Computed values

In experiments on BeTe (F-43m), the smallest direct gap is 4.1 eV (298 K).
Task: estimate the G₀W₀@r2SCAN, plus r2SCAN's shift by spin-orbit coupling result for zinc-blende BeTe (on the r2SCAN structure).
Answer: calculated least direct gap 4.75 eV

Q: What does r2SCANh give for Tl4Nb2S11 (space group P-1, #2)?
A: The lattice constant a is 7.982 Å, the lattice constant b is 9.043 Å, the lattice constant c is 13.306 Å, the cell angle α is 72.22 degrees, the cell angle β is 88.92 degrees and the cell angle γ is 85.13 degrees.